Formula & Symmetry & Case & Theory & Remark & Result \\
\hline
bare Co(0001) surface & - & reaction Ru(tmm)(CO)3 → C7H5O3Ru* + H* (by C-H scission; Ru(tmm)(CO)3 = tricarbonyl(trimethylenemethane)ruthenium) at a full inhibitor layer of (dimethylamino)trimethylsilane (bound by SiMe3(NMe2) → SiC5H14N* + ½ H2; 2.0 per nm²), less one molecule per cell,, in-plane cell area 1.47 nm² & r2SCAN+rVV10 & an unconfirmed saddle & length of the reacting C–H bond in the transition-state structure 1.74 Å; length of the reacting H–Co bond in the transition-state structure 3.16 Å; length of the reacting C–Co bond in the transition-state structure 3.24 Å \\
α-cristobalite SiO$_{2}$(101) surface with 4.9 single silanol groups per nm² & - & O atom (in C8H14HfNO; bonded to C and Hf; accepting an H bond from O) of the adsorbed product of the step O-Hf(C5H5)(NMe2)2* + MeOH → O-Hf(C5H5)(NMe2)(OMe)* + HNMe2 (earlier: HfCp(NMe2)3 binds at O-H and loses NMe2 as HNMe2), adsorbate coverage of 0.61 per nm² & HSE06 ΔSCF on r2SCAN+rVV10 geometries & its lab check passed, but had no case like this; the product may have lower forms & O 1s core-electron binding energy (CEBE) from the adsorbate-free substrate's vacuum level on a scale anchored to one measured line 537.25 eV; O 1s chemical shift referenced to the substrate's own O 1s line -0.71 eV \\
antipolar orthorhombic (Pbca) HfO2 with Si on 6.25% of the cation sites and uncompensated vacancies on 3.12% of the O sites & - & stress-free, one quasi-random Hf30Si2O62 cell & r2SCAN+rVV10 & - & cell volume normalized per cation site 32.60 Å3 \\
amorphous ternary oxide containing gallium and zinc in a mole ratio of 1 to 2 & - & O atom (bonded to 4 Zn; 3.11 Å from the defect) at an O vacancy (charge +2; the missing O was bonded to 4 Zn; nearest metals Zn at 2.1 Å, Zn at 2.4 Å, Zn at 2.5 Å, Zn at 2.9 Å and Ga at 3.0 Å) & HSE06 on r2SCAN geometries & such values missed their lab check; a learned potential made the glass; includes a lasting rearrangement of the glass; the sign means little, as η is near 1 & nuclear quadrupole coupling constant C_Q of ¹⁷O -2.32 MHz \\
gaseous ZrClBr⁻ & - & doublet, anion of: bromochlorozirconium & B2GP-PLYP-D3(BJ)//ωB97X-D3(BJ) & a ground state's spin is unsure & ΔE$_{el}$(doublet → quartet) 0.31 eV \\
single Cr atom on free-standing graphene with a V_C monovacancy, 6% biaxial tensile strain & - & as adsorbed & r2SCAN+rVV10 & - & Bader effective charge of Cr, positive for electron loss 1.26 e; site-projected moment of Cr (Hirshfeld scheme) 2.57 μ_B; net spin moment 2 μ_B; distance of closest approach between Cr and C atoms 1.89 Å \\
P2* → 2 P* on Ni/Si-terminated NiSi(111) & - & - & r2SCAN+rVV10//rev-vdW-DF2 & not checked against measurements & Δ$_{r}$E for separately adsorbed species -0.76 eV \\
pristine Ru(0001) & - & C atom (bonded to H, O and 2 C) of intact adsorbed iPrOH, adsorbate coverage of 0.99 per nm² & PBEsol ΔSCF on r2SCAN+rVV10 geometries & not checked against measurements & core-level C 1s binding-energy shift (relative to C bonded to H, O and 2 C in gaseous iPrOH, after adding the adsorbate-free surface's work function) -0.94 eV \\
amorphous HfO2 with 6.7 OH per nm² & - & reaction [C4H9S]* + Ru(tmm)(CO)3 → [C4H9S]Ru(tmm)(CO)2* + CO (Ru(tmm)(CO)3 = tricarbonyl(trimethylenemethane)ruthenium) at a full inhibitor layer of butanethiol (bound by BuSH + OH* → C4H9S* + H2O; 3.3 per nm²), 1.19 nm² cell, gas at 10 Pa & transition-state theory on rev-vdW-DF2//r2SCAN+rVV10 & not checked against measurements; an unconfirmed saddle; one patch of a glass that a learned potential made; with estimated vibrations & log10 of the net rate per site in s⁻¹ at 150 °C, for this reaction in the absence of competing ones -13.9; log10 of the net rate per site in s⁻¹ at 250 °C, for this reaction in the absence of competing ones -11.2; log10 of the net rate per site in s⁻¹ at 350 °C, for this reaction in the absence of competing ones -9.4 \\
Ge-substituted Al$_{0.75}$Sc$_{0.25}$N in the zinc blende structure, 18.8% of cation sites, charge-balanced by empty cation sites (6.25% of cation sites) & - & fully relaxed, single Al$_{24}$Sc$_{12}$Ge$_{9}$N$_{48}$ SQS & r2SCAN+rVV10 & - & effective coordination number (ECN) of Al 3.9; average length of bonds to Al 1.896 Å; effective coordination number (ECN) of Sc 3.9; average length of bonds to Sc 2.082 Å; effective coordination number (ECN) of Ge 3.9; average length of bonds to Ge 1.872 Å \\
Al(CH$_{3}$)$_{2}$Cl* + ScBr$_{3}$* → Al(CH$_{3}$)$_{2}$BrCl* + ScBr$_{2}$* on Al$_{3}$Sc(111) (Al/Sc termination) & - & - & harmonic transition-state theory on rev-vdW-DF2 & this method missed its lab check on barriers; a lower path, on which other bonds change too, may exist; only an estimate, as no saddle converged & log10 of the forward reaction rate per site in s⁻¹ at unit coverages and 200 °C -1.6; log10 of the forward reaction rate per site in s⁻¹ at unit coverages and 300 °C 1.0; log10 of the forward reaction rate per site in s⁻¹ at unit coverages and 400 °C 2.9; base-10 logarithm of the per-site reverse rate constant in s⁻¹ at 300 °C and unit coverages 10.0 \\
titanium nitride & No. 225 & freestanding (100) thin film (t = 0.64 nm), 3 atomic planes, ordered array of 5.6 N adatoms per nm² on the upper surface & r2SCAN & this method missed its lab check on elements' work functions; the adsorbed layer is unstable against desorbing as molecules & WF (avg. of top and bottom faces) 3.71 eV \\
bare Mo(110) & - & reaction [C4H9S]* + MoOCl4 → Cl* + [C4H9S]MoOCl3* at a full inhibitor layer of butanethiol (bound by BuSH → C4H9S* + ½ H2; 5.9 per nm²), 1.54 nm² cell & optB88-vdW//r2SCAN+rVV10 & not checked against measurements; the top may be a constrained point on the way into the layer & transition-state level, with the zero of energy at the separated reactants 0.37 eV \\
amorphous In-Zn oxide (In:Zn = 1:3) & - & Zn atom (neighbours O at 1.93, 2.01, 2.03 and 2.07 Å; H at 2.02 Å; nearest metal Zn at 2.86 Å; 2.02 Å from the defect) at interstitial H (charge 0; as H on metal; nearest metals Zn at 1.7 Å, Zn at 2.0 Å, Zn at 2.0 Å, Zn at 2.7 Å and Zn at 3.1 Å) & r2SCAN & a learned potential made the glass; the structure isn't a minimum in HSE06; this form is never the stable one in HSE06 & s-projected atomic spin population (PAW sphere) -0.005 electrons; p spin population ρ$_{p}$ inside the atom's PAW sphere -0.003 electrons; d component of the site-projected spin magnetisation (PAW sphere) 0.018 electrons \\
Al centre with 2 N(CH$_{3}$)$_{2}$ groups adsorbed at the Al/Ni-terminated (110) face of NiAl & - & - & r2SCAN+rVV10//rev-vdW-DF2 & the same calculation in rev-vdW-DF2 missed its lab check & formation energy taking Al(s), CH$_{4}$(g), NH$_{3}$(g) and H$_{2}$(g) as the reference states 1.61 eV \\
the gas-phase reaction Hf(OMe)3(SMe) → Hf(OMe)3 + SMe & - & - & ωB97M(2)//PBE0-D3(BJ) & not checked against measurements & BDE_298 368.7 kJ mol⁻¹ \\
4H-silicon carbide & - & O$_{\mathrm{i}}$-O$_{\mathrm{i}}$ pair, lowest-energy configuration for each charge state & HSE06 & not checked against measurements & lowest of the three principal elastic dipole components, charge -2, Fermi level pinned to the VBM (positive = lattice dilation) 15.9 eV; middle principal elastic dipole moment at charge -2, Fermi level at VBM (sign convention: positive expands the crystal) 17.9 eV; most positive principal value of the elastic dipole tensor for charge state -2, Fermi level pinned at the VBM (positive for an expansive defect) 41.2 eV \\
GaN in the flat-layer P6_3/mmc-type hexagonal structure (planarity imposed), with Sr on 8.33% and Ti on 8.33% of cation sites & - & fully relaxed, single Ga$_{40}$Sr$_{4}$Ti$_{4}$N$_{48}$ SQS & LDA & not checked against measurements & relative energy with respect to the wurtzite phase 376.2 meV per formula unit \\
t-phase Hf$_{0.5}$Zr$_{0.5}$O$_{2}$ (space group P42/nmc) with 6.25 cation% Al and 6.25 cation% Ta & - & in-plane lattice fixed to the polar phase's (001) plane at +2% biaxial strain, most stable orientation of this phase, one Hf$_{14}$Zr$_{14}$Al$_{2}$Ta$_{2}$O$_{64}$ special quasirandom structure & LDA & the same calculation in r2SCAN+rVV10 missed its lab check; the tetragonal cell is distorted, and is tetragonal only on average & mean strain-clamped static permittivity, electronic plus ionic 27.5; static permittivity normal to the film at fixed strain, with its fourfold axis in the film's plane 30.8; minimum principal static dielectric constant (clamped, constant strain) 18.0; intermediate principal static dielectric constant (strain-clamped) 28.9; largest principal static relative permittivity ε^S 35.6 \\
splitting of Al(CH$_{2}$CHCH$_{2}$)I$_{2}$* into AlI$_{2}$* + CH$_{2}$CHCH$_{2}$* on the mixed aluminum/rhodium-terminated RhAl(110) surface & - & - & r2SCAN+rVV10//rev-vdW-DF2 & this method puts whole depositions too far uphill; a pose with a barely broken bond is lower & Δ$_{r}$E for separately adsorbed species 0.21 eV \\
S substituting for Sc at the coincidence interface of Al$_{3}$Sc(111) with N-terminated TiN(111) & - & one solute atom per 0.87 nm², with TiN strained -3.4% and -3.4% to fit a 1:4 surface-cell match at 0° rotation & PBEsol & not checked against measurements; an idealized interface, with no sites tried inside the TiN & E$_{seg}$ at the most stable segregation site, relative to a substitutional site in bulk Al$_{3}$Sc (negative if bound) -0.95 eV \\
formation of Mo(NH$_{2}$)F* and HF* from Mo(NH$_{2}$)(HF)F* on the Mo/N-terminated (001) facet of β-phase Mo$_{2}$N & - & - & r2SCAN+rVV10//rev-vdW-DF2 & the same calculation in rev-vdW-DF2 missed its lab check & activation energy from the adsorbed reactant 0.16 eV \\
a-InGaZnO$_{4}$ model prepared by cooling at 3 K/ps & - & O atom (bonded to 2 In and 2 Zn; 3.80 Å from the defect) at interstitial H (charge -1; as a hydroxyl; nearest metals Ga at 2.4 Å, Ga at 2.5 Å, Zn at 2.5 Å, Ga at 2.8 Å and In at 2.8 Å) & r2SCAN & not checked against measurements; a learned potential made the glass; the structure isn't a minimum in HSE06; metals trap two of the electrons, and in HSE06 such forms are almost never as stable as charge +1; includes a lasting rearrangement of the glass; without the cell's charged background, about 0.2 eV higher per unit of positive charge; with the core hole its sign may differ & initial-state oxygen 1s core-electron binding energy minus its mean value in the film without defects -0.05 eV; defect-induced initial-state shift in the O 1s binding energy of the same atom 0.04 eV \\
dissociative electron capture by Ti(OH) to form Ti + OH⁻ in the gas phase & - & - & ωB97M-V//ωB97X-D3(BJ) & not checked against measurements; a ground state's spin is unsure & thermochemical threshold at 0 K 2.66 eV \\
gas-phase silyl group transfer between ScCl$_{3}$ and Si$_{2}$H$_{6}$ producing Sc(SiH$_{3}$)Cl$_{2}$ and SiH$_{3}$Cl & - & - & PW6B95-D3(BJ)//ωB97X-D3(BJ) & not checked against measurements; the saddle lies below the separated products & enthalpy of activation at 298 K (singlet pathway, from separated reactants) 84.5 kJ mol⁻¹ \\
3C-SiC (F-43m) with Sb on 3.12% of the C sites (1.5×10²¹ cm⁻³) & - & periodic array of neutral dopants, at the undoped r2SCAN lattice, no spin-orbit coupling & TASK on r2SCAN geometries & not checked against measurements & shift of the valence band maximum on doping, referenced to the host atomic cores 0.441 eV; remaining spectral weight at the top of the valence band 53 %; atom-projected weight of Sb at the valence band edge E$_{V}$ 27 %; shift of the conduction band minimum on doping, referenced to the host atomic cores -0.154 eV; Bloch spectral weight of the CB edge 97 %; Sb character of the CBM 4.6 % \\
Mo single atom on suspended monolayer h-BN containing a four-atom vacancy cluster (B + 3 nearest neighbours) & - & - & r2SCAN+rVV10 & not checked against measurements; the atom falls into the opening, which then holds it; leaving the opening costs more & energy barrier for passing through the monolayer from the landing site 0.00 eV \\
clean Si-Co-Si trilayer-terminated CoSi$_{2}$(111) & - & Al atom (bonded to 3 Cl, and to Co of the surface) of intact adsorbed AlCl3, adsorbate coverage of 0.91 per nm² & RPBE ΔSCF on r2SCAN+rVV10 geometries & not checked against measurements & work-function-corrected Al 2p3/2 binding energy shift vs. Al with 3 bonded Cl neighbours in AlCl$_{3}$ vapour (Φ of the adsorbate-free surface added) -3.25 eV \\
m-ZrO$_{2}$ (011) slab in vacuum (P21/c, 8 cation layers) & - & NH substituted for O on both faces, 3 per face per 38 Å² cell & r2SCAN+rVV10 & not checked against measurements; sensitive to the arrangement of H; the k-mesh can miss a band edge & average ionization potential of the two surfaces 5.37 eV; E$_{ea}$ averaged over the two sides 1.66 eV; calculated energy gap (counting any surface states) 3.71 eV \\
corundum (alumina) & - & O$_{\mathrm{i}}$ center, net magnetization 1 μB (q = +1), 0 μB (q = 0) & HSE06 & such values missed their lab check & emission FWHM at 0 K for electron capture in charge state +1 0.51 eV \\
the gas-phase reaction ZnH(OEt) → ZnH2 + MeCHO & - & - & PBE0-D3(BJ) & not checked against measurements & ΔH‡ (298 K), one step 135.5 kJ mol⁻¹; entropy of activation at 298 K and 1 bar (one step) -8 J/(mol K) \\
gaseous AlH3(OMe2) & - & name: (dimethyl ether)trihydridoaluminium & r2SCAN-D4//ωB97X-D3(BJ) & not checked against measurements & vertical ionization potential 9.52 eV; AIE 8.48 eV \\